Computed values

| formula | space group | system | theory | result |
|---|---|---|---|---|
| Al3Ga3WO12 | R3 | at 3 GPa | DFT (PBEsol) | a-axis length 8.710 Å; c-axis lattice parameter 8.148 Å; theoretical density 6.197 g/cm³; mean nearest-neighbour distance 1.881 Å; shortest Al–neighbor distance in the first coordination shell 1.842 Å; longest center-to-vertex distance in the Al coordination polyhedron 2.017 Å |
| In₂AuGaP₄ | Pmm2 | +1.2% isotropic strain within the (100) plane | DFT (PBEsol) | a-axis length 3.992 Å; cell length b 8.301 Å; c-axis lattice parameter 5.577 Å; theoretical density 5.573 g/cm³; mean nearest-neighbour distance 2.416 Å; shortest Ga–neighbor distance in the first coordination shell 2.372 Å |